Calculations on Zr2Ge (zirconium germanide) [I4/mcm, no. 140] with PET-MAD-S 1.6 (machine-learned potential) yield a bulk modulus of 113 GPa. With r2SCAN, we obtain for Nb5V3C3N5 [P3m1, no. 156] a formation energy of -0.9 eV per atom. With vdW-DF2, we obtain for the (101) surface of SrNi2Ge2 [I4/mmm] (3.8 Å film) (remark: doubtful: it includes the strain energy of another functional's geometry) a surface energy of 0.7 J/m². With r2SCAN, we obtain for a neutral C vacancy (site 2 of 6) in Cr3WMo2C6 [P3m1] (48-atom cell, from the pure elements) a formation energy of 2.2 eV. With PBEsol, we obtain for barium at the lanthanum position (14-fold site) in La-Ga-Al compound La3GaAl3 [P-1, no. 2] (1 in every 12 substituted) (remark: doubtful: the cells may differ in a second way, such as a distortion that only some of them made, so their differences needn't come from the stated change) a density of states within about 0.4 eV of the Fermi level of 0.747 states/eV per atom. With PBEsol, we obtain for a (0001) film of MgAg3 (about 7 Å thick) a density of states within about 0.2 eV of the Fermi level of 0.388 states/eV per atom. Calculations on a neutral platinum-on-yttrium antisite defect in YRhPtSi2 (yttrium rhodium platinum silicide) [P4/nmm, no. 129] (40 atoms per supercell, pure elements as reference) with PET-OMat-S (machine-learned potential) yield a formation energy of 3.6 eV. Calculations on Fe4GaAl3 [Pmmm] with LDA yield a density of states within about 0.4 eV of the Fermi level of 1.134 states/eV per atom, a spin polarisation near the Fermi level of -53.81 % and a largest spin moment on one atom of 0.905 μB. With PBEsol, we obtain for the Ba2HgAsBi(100) surface [Cmc21, no. 36] (4.8 Å thick) a surface energy of 0.6 J/m². Calculations on a (001)-oriented film of NiCuTe (nickel copper telluride) (~12 Å thick, indexed on the ordered crystal's axes, outermost Cu replaced by Ag) with HSE06 yield a density of states within about 0.2 eV of the Fermi level of 0.402 states/eV per atom. With rev-vdW-DF2, we obtain for the ordered Ga0.6Al0.4Sb(100) surface [C2, no. 5] (14.5 Å thick) an electron affinity of 4.5 eV. With PBEsol+DMFT, we obtain for selenium at the nitrogen position (site 1 of 4) in Hf6TiN7 (hafnium titanium nitride) [R-3m, no. 166] (14.3% Se-doped) a largest lasting moment of a d shell in the paramagnet of 0.186 μB and a largest instantaneous moment of a d shell of 1.506 μB. With r²SCAN+SOC, we obtain for the (11-20) surface of SrPtSb (strontium platinum antimonide) [P-6m2, no. 187] (11.3 Å thick) (remark: doubtful: it includes the strain energy of another functional's geometry) a surface energy of 0.9 J/m². Calculations on a neutral missing selenium atom (site 2 of 2) in Sc6SiAs2Se3 [C2/m, no. 12] (36 atoms per supercell, pure elements as reference) with LDA (remark: doubtful: it includes the strain energy of another functional's geometry) yield a formation energy of 4.4 eV. With HSEsol, we obtain for EuI2 (europium iodide) [Pbca, no. 61] a net magnetic moment of 2.3 μB per atom. Calculations on bromine at the sulfur position in a sheet of ordered MoS0.5SeTe0.5 (25% Br-doped) with r²SCAN+D3(BJ)-ATM (remark: doubtful) yield an ionization potential of 3.9 eV. With r2SCAN, we obtain for a neutral missing hafnium atom in MgHf2C (magnesium hafnium carbide) [P63/mmc, no. 194] (32 atoms/cell) a density of states within about 0.4 eV of the Fermi level of 0.604 states/eV per atom. Calculations on germanium at the bismuth position (next to 2 S and 4 Te) in a sheet of Bi2Sb4S4Te5 (1 in every 4 substituted) with LDA yield a work function of 5.1 eV. Calculations on gallium at the copper position in CuCr2O4 (copper chromium oxide) [I41/amd, no. 141] (1 in every 4 substituted) with r2SCAN yield a density of states within about 0.4 eV of the Fermi level of 0.339 states/eV per atom, a spin polarisation near the Fermi level of 98.85 %, a net spin moment of the cell of 22 μB and a largest spin moment on one atom of 2.545 μB. With r2SCAN, we obtain for C substituting for N in Co3CdN [Pm-3m] (1 in 7) a substitution energy of 0.5 eV. Calculations on VPt2S4Te2 [C2/m, no. 12] with HSE06+D3(BJ) (remark: doubtful: it includes the strain energy of another functional's geometry) yield a formation energy of -0.5 eV per atom. Calculations on a neutral missing silicon atom (site 3 of 5) in GeSi2 [P-4m2, no. 115] (48 atoms/cell) with PBEsol yield a calculated gap between filled and empty levels of 0.000 eV. With PBEsol, we obtain for the (11-20) surface of Ti-Rh-Zn compound TiRhZn [P-3m1, no. 164] (8.7 Å thick) a density of states within about 0.2 eV of the Fermi level of 0.675 states/eV per atom. Calculations on lead at the tin position in La-Ir-Sn compound La5Ir2Sn [Fmmm, no. 69] (1 in every 4 substituted) with HSE06 yield a substitution energy of 0.3 eV.